Computed values

DD-PBE0 on HSE06 geometries predicts that the complex formed by Hf incorporated on the Zr sublattice and Si incorporated on the Zr sublattice (Hf_Zr–Si_Zr) in monoclinic zirconium(IV) oxide (charge -1, spin 1/2, about C1 symmetry, nucleus: O with 1 Si at 1.66 Å, 1 Hf at 2.12 Å and 1 Zr at 2.22 Å, 1.66 Å from the atom with the most spin) has an isotropic hyperfine parameter a for ¹⁷O of -62.6 MHz, an anisotropic part b of the ¹⁷O hyperfine interaction (A∥ = a_iso + 2b) of -8.77 MHz, an oxygen-17 quadrupole coupling constant (QCC) of -3.26 MHz and a Voronoi spin population of the atom of 0.054 electrons.

r²SCAN predicts that an O atom (bonded to 2 In and 2 Zn; to 3 In and 1 Zn without the defect; 3.22 Å from the defect) at interstitial H (charge -1; as a hydroxyl; nearest metals Zn at 2.5 Å, In at 2.6 Å, In at 2.6 Å, Zn at 2.7 Å and In at 2.9 Å) in amorphous In-Zn oxide (In:Zn = 2:1) (remark: not checked against measurements; a learned potential made the glass; it may ionize in a larger cell; metals trap two of the electrons, and in HSE06 such forms are almost never as stable as charge +1; includes a lasting rearrangement of the glass; without the cell's charged background, about 0.2 eV higher per unit of positive charge; with the core hole its sign may differ) has an initial-state O 1s core-level shift (CLS) from the mean O binding energy in the defect-free film of 0.18 eV and an O 1s binding energy shift in the initial-state approximation, relative to the same atom without the defect of 0.17 eV.